Computed values

RuRhAl2 (P4/mmm)
functional: DFT-r2SCAN
Ru 4d PDOS per atom integrated over occupied states: 7.7
centroid of the occupied Ru 4d PDOS (E_F = 0): -2.04 eV
Rh 4d PDOS per atom integrated over occupied states: 8.5
centroid of the occupied Rh 4d PDOS (E_F = 0): -2.82 eV
Al 3p PDOS per atom integrated over occupied states: 2.0
centroid of the occupied Al 3p PDOS (E_F = 0): -3.88 eV

Ba5Si2Te (I4/mcm, tetragonal)
functional: DFT-r2SCAN
atomic volume: 38.8 Å³ per atom

B4CO4 (I-4, tetragonal)
functional: DFT-r2SCAN
electron eff. mass (ab plane): 0.61 m_0
effective mass of electrons along the crystallographic c axis: 0.47 m_0

Ti2VTe6 (C2/m, monoclinic)
functional: r²SCAN+rVV10
logarithmic derivative of the magnetic moment with respect to volume: 0.29
K: 31.2 GPa

KCeSiS4 (P2_1, monoclinic)
functional: r²SCAN+rVV10
conduction-band density-of-states effective mass: 14 m_0
N_C (300 K): 1.3e+21 cm^-3
ΔE to next CB (same spin): 0.00 eV
ΔE from CBM to opposite-spin CBM: 0.71 eV
DOS effective mass m*_DOS (holes): 16 m_0
hole effective density of states (Nv) at 300 K: 1.6e+21 cm^-3

FeCoNi2 (Cmmm, orthorhombic)
functional: DFT-r2SCAN
μ_0M_s: 1.66 T
DOS spin polarization at E_F: -60 %

Cs3PaU2O9 (P-3m1, trigonal)
functional: DFT-r2SCAN
Cs 5p PDOS per atom integrated over occupied states: 5.9
cesium 5p band centre (filled states only, valence band top at zero): -7.49 eV
Pa 6d PDOS per atom integrated over occupied states: 1.6
protactinium 6d band centre (filled states only, valence band top at zero): -4.25 eV
Pa 5f PDOS per atom integrated over occupied states: 1.5
protactinium 5f band centre (filled states only, valence band top at zero): -2.97 eV

Co2VSe4 (Cm, monoclinic)
functional: DFT-HSE06
calculated spin-resolved band gap (one channel): 1.98 eV